Relaxed structures from a DFT study of Re on Ge's site in Ge4SeS3 (P-1)

They can include metastable forms and reference structures, such as a clean host or a free molecule. Learned potentials proposed many of the starting structures, and made any amorphous part.

A periodic cell (Ge31ReS24Se8, charge +3), relaxed in r2SCAN+rVV10 with forces of up to 0.13 eV/Å left:
64
Lattice="2.3529 -11.3034 -0.0003 -11.5463 -0.0593 -0.0006 -3.515 2.8268 -10.6645" pbc="T T T"
Ge -1.369 -7.465 -9.982
Ge -10.304 -4.379 -9.755
S -12.768 -4.996 -9.408
Ge -7.936 -1.761 -9.408
Ge -5.711 0.952 -9.362
Ge -6.851 -7.409 -9.346
Ge -2.239 -1.724 -9.287
Ge -11.464 1.001 -9.261
S -3.546 -7.938 -9.207
Ge -4.541 -4.596 -9.183
S -10.331 -2.108 -9.171
S -9.211 -7.876 -9.046
S -4.581 -2.209 -8.951
S -8.07 0.618 -9.05
S -6.932 -4.982 -8.855
S -13.862 0.593 -8.912
Re -1.199 -4.967 -7.264
Se -0.669 -7.492 -7.232
S -10.274 -5.002 -7.211
S -3.53 -5.175 -6.952
S -5.223 0.644 -6.962
Se -6.282 -7.796 -6.894
Se -1.508 -2.514 -6.887
Se -7.524 -2.121 -6.873
S -10.919 0.571 -6.928
Ge -3.743 -7.553 -6.763
Ge -9.737 -7.344 -6.766
Ge -10.657 -1.833 -6.728
Ge -7.683 -4.587 -6.576
Ge -4.989 -1.771 -6.57
Ge -8.54 0.979 -6.645
Ge -2.942 1.165 -6.589
Ge -9.863 -9.544 -3.971
Ge -4.135 -9.522 -4.011
Ge -8.819 -1.148 -3.99
Ge -7.697 -6.802 -3.924
Ge -1.975 -6.676 -3.901
Ge -5.314 -3.877 -3.928
Ge -11.112 -3.831 -3.886
Ge -3.094 -1.085 -3.936
Se -10.979 -6.373 -3.753
S -1.772 -9.082 -3.697
Se -5.192 -6.401 -3.651
Se -12.127 -0.766 -3.651
Se -6.323 -0.742 -3.701
S -7.505 -9.207 -3.644
S -8.733 -3.545 -3.62
S -2.953 -3.463 -3.596
S -4.582 -9.205 -1.598
S 1.102 -9.12 -1.583
S -5.808 -3.534 -1.588
S -9.205 -0.73 -1.581
S -3.492 -0.629 -1.605
S -8.104 -6.344 -1.536
S -2.344 -6.302 -1.488
S -0.042 -3.439 -1.47
Ge -6.958 -9.616 -1.325
Ge -1.317 -9.52 -1.325
Ge 1.016 -6.67 -1.294
Ge -8.189 -3.904 -1.254
Ge -11.512 -1.118 -1.253
Ge -4.685 -6.833 -1.224
Ge -2.478 -3.849 -1.232
Ge -5.847 -1.109 -1.196

A periodic cell (Ge31ReS24Se8, charge +3, atomic moments summing to 1.8 μB), relaxed in r2SCAN+rVV10 with forces of up to 0.14 eV/Å left:
64
Lattice="2.3529 -11.3034 -0.0003 -11.5463 -0.0593 -0.0006 -3.515 2.8268 -10.6645" pbc="T T T"
Ge -1.391 -7.372 -10.009
Ge -10.367 -4.431 -9.783
Ge -6.877 -7.407 -9.359
Ge -7.972 -1.76 -9.442
Ge -5.722 0.968 -9.387
S -12.77 -4.954 -9.33
Ge -11.476 0.99 -9.254
S -3.571 -7.918 -9.229
Ge -4.501 -4.651 -9.208
S -10.362 -2.104 -9.166
Ge -2.205 -1.796 -9.217
S -9.249 -7.871 -9.052
S -8.075 0.625 -9.055
S -4.544 -2.256 -8.95
S -6.915 -4.987 -8.887
S -13.851 0.534 -8.889
Se -0.734 -7.527 -7.226
S -10.222 -4.959 -7.19
Re -1.19 -4.998 -7.122
S -5.216 0.626 -6.983
Se -6.312 -7.802 -6.899
S -3.562 -5.174 -6.929
Se -7.513 -2.14 -6.899
S -10.916 0.574 -6.926
Ge -3.765 -7.576 -6.777
Ge -9.789 -7.319 -6.789
Se -1.503 -2.539 -6.815
Ge -10.613 -1.829 -6.738
Ge -8.534 0.98 -6.65
Ge -7.642 -4.611 -6.601
Ge -5 -1.788 -6.584
Ge -2.942 1.117 -6.571
Ge -4.148 -9.5 -3.996
Ge -8.822 -1.153 -3.99
Ge -9.849 -9.541 -3.945
Ge -7.669 -6.805 -3.908
Ge -1.928 -6.655 -3.926
Ge -5.326 -3.868 -3.949
Ge -11.094 -3.842 -3.897
Ge -3.1 -1.07 -3.941
S -1.777 -9.066 -3.705
Se -10.938 -6.381 -3.738
Se -5.162 -6.393 -3.711
Se -6.329 -0.729 -3.719
S -7.498 -9.208 -3.619
S -8.722 -3.547 -3.62
S -2.973 -3.447 -3.61
Se -12.132 -0.761 -3.647
S -4.587 -9.185 -1.592
S 1.087 -9.106 -1.557
S -5.807 -3.525 -1.595
S -9.198 -0.732 -1.577
S -3.507 -0.618 -1.618
S -8.094 -6.346 -1.515
S -2.312 -6.273 -1.548
S -0.032 -3.435 -1.491
Ge -6.943 -9.622 -1.299
Ge -1.346 -9.511 -1.325
Ge 1.012 -6.652 -1.267
Ge -2.454 -3.84 -1.255
Ge -4.671 -6.773 -1.25
Ge -8.182 -3.901 -1.248
Ge -11.509 -1.118 -1.247
Ge -5.861 -1.102 -1.216

A periodic cell (Ge31ReS24Se8, charge +1, atomic moments summing to 1.7 μB), relaxed in r2SCAN+rVV10 with forces of up to 0.17 eV/Å left:
64
Lattice="2.3529 -11.3034 -0.0003 -11.5463 -0.0593 -0.0006 -3.515 2.8268 -10.6645" pbc="T T T"
Ge -6.754 -7.463 -9.42
Ge -8.041 -1.8 -9.412
Ge -11.4 0.946 -9.359
Ge -5.685 1.097 -9.351
Ge -1.124 -7.141 -9.157
Ge -4.373 -4.624 -9.166
Ge -2.185 -1.865 -9.245
S -9.144 -7.92 -9.108
S -6.774 -5.032 -9.056
Ge -10.494 -4.663 -9.091
S -4.584 -2.201 -9.095
S -13.794 0.515 -9.074
S -8.08 0.637 -9.086
S -3.45 -7.779 -8.966
S -10.417 -2.234 -9
S -12.709 -4.961 -8.116
Se -7.501 -2.174 -6.95
S -10.892 0.606 -6.992
S -5.144 0.644 -7.03
Se -0.461 -7.882 -6.871
Se -6.331 -7.837 -6.922
S -9.596 -5.119 -6.932
Ge -9.48 -7.546 -6.743
S -4.009 -4.962 -6.734
Ge -7.262 -4.697 -6.688
Se -1.757 -2.067 -6.706
Ge -5.01 -1.748 -6.745
Ge -8.514 0.946 -6.709
Ge -2.752 0.925 -6.713
Ge -3.862 -7.376 -6.59
Ge -10.784 -1.769 -6.641
Re -1.892 -4.391 -5.807
Ge -1.785 -6.585 -4.167
Ge -11.247 -4.083 -4.149
Ge -5.47 -3.892 -4.09
Ge -9.885 -9.541 -4.015
Ge -4.197 -9.461 -4.041
Ge -7.692 -6.816 -4.006
Ge -8.954 -1.092 -4.032
Ge -3.129 -0.943 -4.048
S -1.82 -9.008 -3.809
Se -10.885 -6.494 -3.756
S -8.904 -3.526 -3.808
S -3.024 -3.457 -3.846
Se -6.413 -0.705 -3.814
S -7.522 -9.202 -3.692
Se -5.208 -6.388 -3.737
Se -12.154 -0.753 -3.738
S -2.325 -6.253 -1.822
S -0.107 -3.529 -1.822
S -5.903 -3.505 -1.719
S -3.55 -0.593 -1.685
S -4.594 -9.176 -1.646
S 1.149 -9.156 -1.636
S -8.088 -6.353 -1.623
S -9.264 -0.727 -1.642
Ge -1.268 -9.451 -1.423
Ge -8.299 -3.928 -1.42
Ge -2.439 -3.9 -1.435
Ge -7.004 -9.591 -1.323
Ge -10.438 -6.81 -1.252
Ge -4.669 -6.767 -1.281
Ge -11.633 -1.152 -1.287
Ge -5.934 -1.071 -1.339

A periodic cell (Ge31ReS24Se8, charge -1), relaxed in r2SCAN+rVV10 with forces of up to 0.30 eV/Å left:
64
Lattice="2.3529 -11.3034 -0.0003 -11.5463 -0.0593 -0.0006 -3.515 2.8268 -10.6645" pbc="T T T"
Ge -6.741 -7.464 -9.412
Ge -8.021 -1.824 -9.408
Ge -11.396 0.948 -9.36
Ge -13.646 -1.974 -9.256
Ge -5.645 1.08 -9.347
Ge -1.086 -7.111 -9.159
Ge -4.311 -4.679 -9.159
S -9.136 -7.915 -9.106
Ge -10.527 -4.686 -9.068
S -4.516 -2.249 -9.086
S -13.764 0.478 -9.064
S -8.048 0.617 -9.082
S -3.424 -7.799 -8.965
S -6.736 -5.051 -9.046
S -10.398 -2.236 -8.978
S -12.71 -4.971 -8.076
Se -7.451 -2.198 -6.95
S -10.881 0.611 -7
S -5.099 0.612 -7.028
Se -6.315 -7.853 -6.924
Se -0.44 -7.905 -6.898
S -9.575 -5.125 -6.934
Ge -4.95 -1.789 -6.761
Ge -9.475 -7.543 -6.736
S -4.026 -4.958 -6.722
Ge -7.228 -4.717 -6.668
Se -1.751 -2.065 -6.703
Ge -8.506 0.938 -6.71
Ge -2.707 0.9 -6.693
Ge -3.828 -7.343 -6.591
Ge -10.802 -1.781 -6.631
Re -1.878 -4.392 -5.703
Ge -1.753 -6.431 -4.259
Ge -11.381 -4.143 -4.253
Ge -5.503 -3.861 -4.083
Ge -3.168 -0.944 -4.061
Ge -9.926 -9.532 -3.988
Ge -4.168 -9.447 -4.033
Ge -7.701 -6.789 -3.988
Ge -8.978 -1.115 -4.024
S -3.071 -3.42 -3.89
S -1.825 -8.981 -3.807
S -8.95 -3.514 -3.809
Se -6.425 -0.706 -3.806
S -7.55 -9.185 -3.685
Se -10.858 -6.511 -3.732
Se -5.216 -6.376 -3.74
Se -12.18 -0.742 -3.739
S -2.34 -6.199 -1.864
S -0.175 -3.53 -1.855
S -5.922 -3.502 -1.703
S -3.57 -0.585 -1.682
S -4.604 -9.167 -1.639
S 1.125 -9.157 -1.616
S -8.098 -6.334 -1.608
S -9.29 -0.719 -1.632
Ge -2.506 -3.853 -1.481
Ge -1.31 -9.436 -1.449
Ge -8.342 -3.903 -1.44
Ge -7.025 -9.581 -1.322
Ge -4.651 -6.743 -1.296
Ge -5.939 -1.072 -1.337
Ge -0.125 -1.128 -1.296
Ge -10.465 -6.793 -1.237

A periodic cell (Ge31ReS24Se8, charge +5), relaxed in r2SCAN+rVV10 with forces of up to 0.16 eV/Å left:
64
Lattice="2.3529 -11.3034 -0.0003 -11.5463 -0.0593 -0.0006 -3.515 2.8268 -10.6645" pbc="T T T"
Ge -1.434 -7.416 -10.111
Ge -10.39 -4.208 -10.107
Ge -7.924 -1.739 -9.464
S -12.765 -4.997 -9.359
Ge -5.694 0.945 -9.386
S -3.595 -7.942 -9.257
Ge -6.86 -7.398 -9.301
S -10.338 -1.992 -9.252
Ge -2.188 -1.795 -9.203
Ge -11.468 1.038 -9.235
Ge -4.423 -4.642 -9.085
S -8.032 0.616 -9.051
S -9.275 -7.802 -9.001
S -13.826 0.527 -8.869
S -6.831 -4.995 -8.829
S -4.496 -2.275 -8.838
Se -0.814 -7.516 -7.162
Re -1.075 -5.022 -7.221
S -10.282 -4.835 -7.108
S -5.182 0.661 -6.975
Se -7.516 -2.152 -6.923
S -10.859 0.552 -6.906
Se -6.259 -7.833 -6.848
Ge -3.713 -7.618 -6.841
Ge -9.867 -7.22 -6.807
S -3.41 -5.229 -6.833
Se -1.423 -2.593 -6.822
Ge -10.568 -1.844 -6.835
Ge -7.55 -4.597 -6.556
Ge -8.484 0.943 -6.635
Ge -2.894 1.068 -6.552
Ge -5.023 -1.736 -6.461
Ge -4.111 -9.523 -4.001
Ge -8.844 -1.169 -3.981
Ge -9.83 -9.559 -3.934
Ge -7.671 -6.864 -3.915
Ge -1.976 -6.704 -3.854
Ge -5.315 -3.883 -3.944
Ge -3.085 -1.096 -3.932
Ge -11.134 -3.843 -3.847
S -1.75 -9.114 -3.669
Se -10.989 -6.378 -3.678
Se -6.344 -0.745 -3.718
S -7.475 -9.243 -3.616
Se -5.196 -6.409 -3.64
S -8.741 -3.562 -3.629
S -2.965 -3.475 -3.586
Se -12.13 -0.772 -3.639
S -4.577 -9.22 -1.578
S -5.812 -3.532 -1.616
S -9.21 -0.751 -1.562
S -3.5 -0.651 -1.617
S 1.087 -9.121 -1.542
S -8.12 -6.308 -1.513
S -2.38 -6.311 -1.442
S -0.05 -3.448 -1.432
Ge -6.948 -9.65 -1.302
Ge -1.35 -9.548 -1.307
Ge -8.2 -3.83 -1.28
Ge -4.681 -6.874 -1.242
Ge 0.975 -6.662 -1.222
Ge -2.479 -3.848 -1.216
Ge -11.521 -1.135 -1.244
Ge -5.847 -1.119 -1.203

A periodic cell (Ge31ReS24Se8, atomic moments summing to 0.9 μB), relaxed in r2SCAN+rVV10 with forces of up to 0.21 eV/Å left:
64
Lattice="2.3529 -11.3034 -0.0003 -11.5463 -0.0593 -0.0006 -3.515 2.8268 -10.6645" pbc="T T T"
Ge -6.751 -7.457 -9.412
Ge -8.034 -1.806 -9.409
Ge -11.399 0.951 -9.355
Ge -13.675 -1.959 -9.272
Ge -5.667 1.096 -9.344
S -9.141 -7.909 -9.103
Ge -1.094 -7.14 -9.149
Ge -10.547 -4.668 -9.074
Ge -4.349 -4.641 -9.142
S -4.548 -2.225 -9.084
S -13.773 0.482 -9.067
S -8.065 0.632 -9.081
S -6.767 -5.036 -9.044
S -10.416 -2.228 -8.997
S -3.434 -7.785 -8.949
S -12.732 -4.985 -8.083
S -10.896 0.606 -6.993
S -5.12 0.626 -7.028
Se -0.441 -7.915 -6.887
Se -6.329 -7.846 -6.921
S -9.611 -5.114 -6.929
Se -7.482 -2.179 -6.948
Ge -4.983 -1.767 -6.75
Ge -9.482 -7.541 -6.736
S -4.024 -4.965 -6.705
Ge -7.275 -4.699 -6.677
Se -1.762 -2.085 -6.727
Ge -8.519 0.941 -6.706
Ge -2.72 0.893 -6.701
Ge -3.852 -7.372 -6.576
Ge -10.81 -1.783 -6.643
Re -1.921 -4.409 -5.721
Ge -1.771 -6.478 -4.258
Ge -11.282 -4.104 -4.133
Ge -5.46 -3.876 -4.073
Ge -3.147 -0.924 -4.066
Ge -9.901 -9.541 -4.004
Ge -4.181 -9.449 -4.034
Ge -7.702 -6.796 -3.99
Ge -8.963 -1.095 -4.028
S -1.828 -8.969 -3.818
S -8.919 -3.519 -3.8
S -3.029 -3.41 -3.84
Se -6.421 -0.706 -3.807
S -7.534 -9.189 -3.687
Se -10.869 -6.504 -3.743
Se -5.215 -6.38 -3.724
Se -12.163 -0.754 -3.743
S -2.335 -6.222 -1.854
S -0.134 -3.535 -1.81
S -5.9 -3.501 -1.704
S -3.561 -0.574 -1.69
S -4.594 -9.171 -1.638
S 1.138 -9.161 -1.63
S -8.097 -6.34 -1.606
S -9.277 -0.715 -1.636
Ge -1.29 -9.43 -1.448
Ge -8.31 -3.914 -1.414
Ge -2.484 -3.891 -1.433
Ge -7.013 -9.579 -1.32
Ge -4.653 -6.755 -1.277
Ge -11.65 -1.161 -1.291
Ge -5.931 -1.063 -1.334
Ge -10.455 -6.808 -1.241

A periodic cell (Ge31ReS24Se8, charge +2, atomic moments summing to 2.6 μB), relaxed in r2SCAN+rVV10 with forces of up to 0.15 eV/Å left:
64
Lattice="2.3529 -11.3034 -0.0003 -11.5463 -0.0593 -0.0006 -3.515 2.8268 -10.6645" pbc="T T T"
Ge -1.285 -7.391 -9.867
Ge -10.353 -4.46 -9.706
Ge -6.87 -7.4 -9.354
Ge -7.983 -1.759 -9.438
Ge -5.709 0.98 -9.379
S -12.745 -4.982 -9.295
Ge -2.217 -1.788 -9.301
Ge -11.483 1.009 -9.284
S -3.535 -7.905 -9.172
Ge -4.504 -4.647 -9.209
S -10.374 -2.115 -9.152
S -9.246 -7.852 -9.059
S -8.08 0.631 -9.059
S -4.566 -2.254 -8.969
S -6.921 -4.985 -8.874
S -13.866 0.562 -8.929
S -10.215 -4.947 -7.155
Se -0.713 -7.543 -7.147
Re -1.205 -4.959 -7.047
S -10.926 0.599 -6.952
S -5.21 0.632 -6.973
Se -6.318 -7.801 -6.896
S -3.576 -5.163 -6.915
Se -1.545 -2.482 -6.859
Se -7.519 -2.124 -6.896
Ge -9.763 -7.319 -6.78
Ge -3.774 -7.572 -6.746
Ge -10.655 -1.801 -6.732
Ge -8.547 0.981 -6.663
Ge -7.635 -4.591 -6.581
Ge -4.997 -1.783 -6.601
Ge -2.916 1.099 -6.606
Ge -4.143 -9.511 -3.99
Ge -5.32 -3.87 -3.954
Ge -8.836 -1.136 -3.979
Ge -9.874 -9.543 -3.938
Ge -7.687 -6.797 -3.907
Ge -1.918 -6.681 -3.935
Ge -11.11 -3.865 -3.92
Ge -3.095 -1.075 -3.938
S -1.768 -9.088 -3.704
Se -10.933 -6.4 -3.742
Se -5.175 -6.391 -3.718
S -8.736 -3.54 -3.651
Se -12.126 -0.765 -3.718
Se -6.329 -0.738 -3.729
S -7.516 -9.197 -3.632
S -2.968 -3.463 -3.623
S -4.586 -9.187 -1.595
S -2.308 -6.3 -1.568
S -5.804 -3.524 -1.604
S -0.027 -3.488 -1.55
S -9.221 -0.718 -1.586
S -3.488 -0.629 -1.597
S 1.116 -9.118 -1.549
S -8.102 -6.339 -1.522
Ge -6.958 -9.614 -1.305
Ge -1.306 -9.517 -1.321
Ge -4.671 -6.776 -1.255
Ge 1.021 -6.666 -1.262
Ge -8.189 -3.891 -1.275
Ge -2.437 -3.868 -1.275
Ge -11.576 -1.137 -1.271
Ge -5.853 -1.097 -1.229

A periodic cell (Ge31ReS24Se8, charge +4, atomic moments summing to 0.9 μB), relaxed in r2SCAN+rVV10 with forces of up to 0.12 eV/Å left:
64
Lattice="2.3529 -11.3034 -0.0003 -11.5463 -0.0593 -0.0006 -3.515 2.8268 -10.6645" pbc="T T T"
Ge -10.401 -4.251 -10.077
Ge -1.4 -7.416 -10.045
S -12.803 -4.989 -9.361
Ge -7.934 -1.749 -9.438
Ge -5.699 0.955 -9.375
Ge -6.846 -7.408 -9.31
S -3.556 -7.941 -9.211
S -10.329 -2.04 -9.221
Ge -2.189 -1.773 -9.231
Ge -11.451 1.024 -9.246
Ge -4.451 -4.651 -9.095
S -9.222 -7.847 -9.016
S -8.044 0.618 -9.046
S -4.516 -2.264 -8.902
S -13.832 0.55 -8.892
S -6.862 -4.991 -8.839
Se -0.715 -7.529 -7.229
Re -1.123 -4.992 -7.214
S -10.269 -4.94 -7.18
S -5.19 0.632 -6.979
Se -6.268 -7.811 -6.858
S -3.472 -5.201 -6.851
Se -7.501 -2.141 -6.905
S -10.887 0.559 -6.92
Ge -3.714 -7.613 -6.756
Ge -9.789 -7.288 -6.762
Se -1.464 -2.543 -6.844
Ge -10.588 -1.849 -6.774
Ge -7.633 -4.6 -6.581
Ge -8.512 0.963 -6.633
Ge -2.904 1.116 -6.582
Ge -4.986 -1.771 -6.541
Ge -4.111 -9.534 -4.004
Ge -8.829 -1.155 -3.985
Ge -9.846 -9.556 -3.94
Ge -7.666 -6.841 -3.923
Ge -1.966 -6.704 -3.87
Ge -5.32 -3.877 -3.929
Ge -11.125 -3.842 -3.873
Ge -3.095 -1.088 -3.923
S -1.753 -9.108 -3.666
Se -10.976 -6.381 -3.698
Se -6.329 -0.751 -3.694
S -7.486 -9.226 -3.618
Se -5.185 -6.407 -3.627
S -8.741 -3.549 -3.615
S -2.966 -3.467 -3.577
Se -12.13 -0.774 -3.631
S -4.572 -9.22 -1.581
S -5.814 -3.527 -1.593
S -9.21 -0.737 -1.567
S -3.494 -0.642 -1.595
S 1.093 -9.121 -1.547
S -8.12 -6.306 -1.507
S -2.364 -6.311 -1.459
S -0.05 -3.446 -1.455
Ge -6.946 -9.635 -1.302
Ge -1.335 -9.54 -1.293
Ge -8.199 -3.833 -1.254
Ge -4.673 -6.869 -1.23
Ge 0.979 -6.669 -1.236
Ge -2.478 -3.85 -1.216
Ge -11.521 -1.129 -1.234
Ge -5.845 -1.111 -1.179

A periodic cell (Ge31ReS24Se8, charge +3, atomic moments summing to 1.7 μB), relaxed in r2SCAN+rVV10 with forces of up to 0.16 eV/Å left:
64
Lattice="2.3529 -11.3034 -0.0003 -11.5463 -0.0593 -0.0006 -3.515 2.8268 -10.6645" pbc="T T T"
Re -1.316 -7.272 -10.151
Ge -4.565 -4.539 -9.453
Ge -2.383 -1.752 -9.515
Ge -6.724 -7.477 -9.438
S -12.603 -5.132 -9.365
Ge -10.145 -4.621 -9.421
Ge -7.996 -1.795 -9.412
Ge -5.712 0.952 -9.417
S -3.408 -7.882 -9.277
Ge -11.329 0.875 -9.335
S -9.047 -7.979 -9.16
S -13.809 0.514 -9.205
S -6.869 -5.034 -9.087
S -10.345 -2.26 -9.062
S -4.676 -2.161 -9.068
S -8.087 0.611 -9.074
Se -0.554 -7.79 -7.711
S -3.929 -5.065 -7.152
S -9.722 -5.101 -7.077
Se -1.735 -2.201 -7.117
S -5.173 0.676 -7.058
S -10.904 0.558 -6.967
Se -6.23 -7.85 -6.94
Ge -9.702 -7.511 -6.908
Ge -3.7 -7.443 -6.856
Ge -1.573 -4.743 -6.914
Se -7.505 -2.195 -6.919
Ge -2.807 1.108 -6.894
Ge -7.347 -4.73 -6.704
Ge -10.782 -1.852 -6.709
Ge -5.008 -1.717 -6.652
Ge -8.504 0.927 -6.696
Ge -5.366 -3.841 -3.975
Ge -8.819 -1.17 -4.039
Ge -4.215 -9.468 -3.869
Ge -7.755 -6.794 -3.889
Ge -3.098 -1.014 -3.932
Ge -9.888 -9.487 -3.838
Ge -1.932 -6.688 -3.809
Ge -11.144 -3.85 -3.818
Se -5.249 -6.372 -3.687
S -2.985 -3.43 -3.674
Se -6.334 -0.7 -3.722
S -8.753 -3.552 -3.594
Se -12.127 -0.67 -3.554
S -1.836 -9.07 -3.502
S -7.563 -9.188 -3.444
Se -11.037 -6.312 -3.246
S -5.805 -3.518 -1.596
S -9.158 -0.789 -1.61
S -3.513 -0.648 -1.57
S -4.768 -9.174 -1.46
S -8.028 -6.313 -1.496
S -2.455 -6.213 -1.515
S -0.126 -3.289 -1.453
S 1.145 -9.122 -1.337
Ge -8.165 -3.897 -1.253
Ge -2.58 -3.762 -1.298
Ge -7.057 -9.797 -1.161
Ge -1.351 -9.573 -1.154
Ge -4.804 -6.707 -1.176
Ge -5.879 -1.104 -1.231
Ge -11.464 -1.001 -1.149
Ge -10.241 -6.755 -0.793

A periodic cell (Ge31ReS24Se8, charge +1, atomic moments summing to 1.7 μB), relaxed in r2SCAN+rVV10 with forces of up to 0.11 eV/Å left:
64
Lattice="2.3529 -11.3034 -0.0003 -11.5463 -0.0593 -0.0006 -3.515 2.8268 -10.6645" pbc="T T T"
Re -1.311 -7.188 -10.167
Ge -10.347 -4.612 -9.473
Ge -5.705 1.067 -9.461
Ge -6.74 -7.448 -9.417
Ge -4.518 -4.605 -9.363
Ge -7.998 -1.807 -9.414
Ge -2.198 -1.83 -9.394
S -3.428 -7.824 -9.273
S -12.732 -5.019 -9.293
Ge -11.306 0.897 -9.305
S -9.056 -7.961 -9.124
S -6.887 -5.026 -9.059
S -10.378 -2.216 -9.087
S -4.595 -2.193 -9.068
S -13.731 0.498 -9.141
S -8.065 0.608 -9.088
Se -0.572 -7.755 -7.758
S -9.793 -5.059 -7.121
S -5.135 0.675 -7.109
S -3.957 -5.027 -7.024
Se -6.231 -7.857 -6.927
Ge -9.75 -7.453 -6.895
Ge -1.578 -4.734 -6.852
Se -7.494 -2.182 -6.92
Se -1.702 -2.177 -6.91
S -10.851 0.562 -6.936
Ge -2.785 1.156 -6.905
Ge -3.707 -7.42 -6.849
Ge -7.42 -4.723 -6.717
Ge -10.726 -1.858 -6.708
Ge -4.974 -1.725 -6.721
Ge -8.454 0.927 -6.708
Ge -5.326 -3.854 -3.95
Ge -8.832 -1.162 -3.996
Ge -4.252 -9.487 -3.854
Ge -7.728 -6.812 -3.881
Ge -1.993 -6.693 -3.862
Ge -11.135 -3.846 -3.859
Ge -3.059 -1.066 -3.919
Ge -9.884 -9.557 -3.842
Se -11.011 -6.396 -3.653
Se -5.215 -6.392 -3.702
Se -6.345 -0.713 -3.708
S -1.869 -9.09 -3.556
S -8.741 -3.548 -3.631
S -2.95 -3.464 -3.609
Se -12.108 -0.721 -3.484
S -7.574 -9.202 -3.395
S -5.798 -3.536 -1.583
S -9.16 -0.786 -1.565
S -3.525 -0.656 -1.572
S -4.778 -9.185 -1.452
S -8.102 -6.315 -1.542
S -2.374 -6.27 -1.513
S -0.043 -3.372 -1.452
S 1.103 -9.111 -1.422
Ge -8.185 -3.896 -1.269
Ge -1.368 -9.571 -1.196
Ge -4.771 -6.729 -1.189
Ge -2.456 -3.831 -1.231
Ge -5.878 -1.127 -1.216
Ge -7.127 -9.792 -1.085
Ge -10.47 -6.667 -1.147
Ge -11.463 -0.997 -1.04

A periodic cell (Ge31ReS24Se8, charge -1), relaxed in r2SCAN+rVV10 with forces of up to 0.23 eV/Å left:
64
Lattice="2.3529 -11.3034 -0.0003 -11.5463 -0.0593 -0.0006 -3.515 2.8268 -10.6645" pbc="T T T"
Re -12.825 -7.257 -10.241
Ge -10.373 -4.645 -9.484
Ge -5.68 1.112 -9.49
Ge -6.693 -7.49 -9.418
Ge -13.691 -1.931 -9.399
Ge -7.991 -1.814 -9.424
S -3.45 -7.816 -9.285
S -12.731 -4.998 -9.288
Ge -4.465 -4.658 -9.329
Ge -11.286 0.89 -9.305
S -9.016 -7.977 -9.093
S -6.85 -5.068 -9.052
S -10.362 -2.218 -9.082
S -4.547 -2.234 -9.064
S -13.692 0.462 -9.122
S -8.058 0.594 -9.092
Se -0.574 -7.775 -7.787
S -9.777 -5.077 -7.137
S -5.11 0.659 -7.143
S -3.901 -5.085 -7.011
Se -6.183 -7.872 -6.917
Ge -9.78 -7.494 -6.889
Se -7.465 -2.199 -6.932
Se -1.67 -2.228 -6.907
S -10.835 0.552 -6.94
Ge -2.744 1.167 -6.908
Ge -3.639 -7.499 -6.847
Ge -1.504 -4.792 -6.829
Ge -7.413 -4.748 -6.726
Ge -10.706 -1.865 -6.704
Ge -4.942 -1.727 -6.735
Ge -8.438 0.916 -6.717
Ge -8.866 -1.136 -3.982
Ge -7.752 -6.829 -3.876
Ge -2.017 -6.67 -3.881
Ge -5.329 -3.852 -3.936
Ge -3.049 -1.045 -3.917
Ge -9.971 -9.498 -3.795
Ge -4.285 -9.456 -3.838
Ge -11.177 -3.8 -3.835
Se -11.033 -6.359 -3.694
Se -5.232 -6.386 -3.684
Se -6.361 -0.697 -3.731
S -1.89 -9.069 -3.592
S -8.761 -3.533 -3.637
S -2.954 -3.453 -3.603
Se -12.127 -0.664 -3.47
S -7.648 -9.196 -3.387
S -8.14 -6.304 -1.552
S -5.817 -3.517 -1.584
S -9.149 -0.793 -1.578
S -3.542 -0.625 -1.583
S -4.813 -9.173 -1.459
S -2.369 -6.279 -1.521
S -0.061 -3.353 -1.456
S 1.054 -9.075 -1.377
Ge -8.214 -3.895 -1.282
Ge -1.392 -9.513 -1.22
Ge -4.771 -6.763 -1.173
Ge 1.012 -6.583 -1.177
Ge -2.427 -3.826 -1.224
Ge -5.889 -1.093 -1.241
Ge -7.269 -9.828 -1.009
Ge -11.455 -0.835 -0.972

A periodic cell (Ge31ReS24Se8, atomic moments summing to 0.9 μB), relaxed in r2SCAN+rVV10 with forces of up to 0.13 eV/Å left:
64
Lattice="2.3529 -11.3034 -0.0003 -11.5463 -0.0593 -0.0006 -3.515 2.8268 -10.6645" pbc="T T T"
Re -1.319 -7.211 -10.242
Ge -10.37 -4.637 -9.465
Ge -5.693 1.072 -9.475
Ge -6.749 -7.454 -9.431
Ge -4.503 -4.618 -9.352
Ge -13.711 -1.912 -9.396
Ge -8.003 -1.814 -9.419
S -3.433 -7.833 -9.298
S -12.738 -5.018 -9.277
Ge -11.304 0.896 -9.323
S -9.064 -7.957 -9.123
S -6.885 -5.036 -9.063
S -10.38 -2.223 -9.087
S -4.571 -2.205 -9.072
S -13.706 0.478 -9.132
S -8.064 0.6 -9.098
Se -0.584 -7.769 -7.767
S -9.801 -5.06 -7.118
S -5.125 0.674 -7.127
S -3.942 -5.04 -7.027
S -10.847 0.567 -6.955
Se -6.223 -7.856 -6.944
Ge -9.781 -7.47 -6.896
Ge -3.69 -7.435 -6.866
Se -7.483 -2.186 -6.928
Se -1.69 -2.214 -6.911
Ge -2.755 1.16 -6.908
Ge -1.541 -4.773 -6.822
Ge -7.427 -4.731 -6.726
Ge -10.724 -1.854 -6.711
Ge -4.958 -1.717 -6.733
Ge -8.454 0.93 -6.726
Ge -5.325 -3.85 -3.953
Ge -8.84 -1.16 -4.006
Ge -9.923 -9.536 -3.852
Ge -7.744 -6.824 -3.879
Ge -2.008 -6.678 -3.864
Ge -3.037 -1.057 -3.939
Ge -4.258 -9.475 -3.848
Ge -11.161 -3.811 -3.835
Se -11.033 -6.364 -3.657
Se -5.23 -6.387 -3.705
Se -6.344 -0.705 -3.729
S -1.872 -9.079 -3.565
S -8.748 -3.548 -3.639
S -2.944 -3.462 -3.62
Se -12.108 -0.683 -3.48
S -7.6 -9.208 -3.401
S -5.8 -3.528 -1.591
S -9.141 -0.802 -1.584
S -3.522 -0.65 -1.593
S -4.793 -9.182 -1.457
S -8.119 -6.314 -1.548
S -2.385 -6.268 -1.514
S 1.103 -9.068 -1.435
S -0.056 -3.328 -1.441
Ge -8.194 -3.9 -1.282
Ge -1.351 -9.556 -1.207
Ge -4.783 -6.735 -1.189
Ge -2.446 -3.814 -1.237
Ge -5.874 -1.111 -1.238
Ge -7.174 -9.832 -1.086
Ge 1.041 -6.585 -1.141
Ge -11.445 -0.884 -0.982
